DFT results

Calculations on single Pt atom on a freestanding h-BN monolayer with a tetravacancy made by removing one boron atom and its three nearest neighbours with rev-vdW-DF2 on r²SCAN+rVV10 geometries (remark: the same calculation in r2SCAN+rVV10 missed its lab check) yield an E_ads at the most favorable site, referenced to the isolated atom, positive for binding of 5.96 eV and an energy relative to an adatom on the pristine sheet at its deepest site of -4.18 eV. With rev-vdW-DF2 on r²SCAN+rVV10 geometries, we obtain for single Mo atom on a pristine graphene monolayer without a substrate (remark: the same calculation in r2SCAN+rVV10 missed its lab check) an E_ads at the most favorable site, referenced to the isolated atom, positive for binding of 0.35 eV and a saddle-point energy for passing through, measured from the free-atom limit of 6.00 eV. Calculations on Sb adatom on freestanding 1T-PtSe₂ (monolayer) with an isolated Pt vacancy with RPBE on r²SCAN+rVV10 geometries (remark: the same calculation in r2SCAN+rVV10 missed its lab check; a much deeper state that heals the lattice may be missing; a lower state that displaces an atom of the sheet isn't counted) yield an E_ads at the most favorable site, referenced to the isolated atom, positive for binding of 2.62 eV and an energy relative to an adatom on the pristine sheet at its deepest site of -2.20 eV. Calculations on one In atom on a free-standing octahedral (1T) TiS₂ monolayer missing one S atom from the upper face and a nearest S atom from the lower face with r²SCAN+rVV10 (remark: this method missed its lab check; includes a lasting relaxation of the sheet; the empty opening is metastable; a site away from the opening is lower) yield an E_ads at the most favorable site, referenced to the isolated atom, positive for binding of 3.04 eV, a formation energy at the most stable site, referenced to bulk In of -0.39 eV and an energy relative to an adatom on the pristine sheet at its deepest site of -0.07 eV.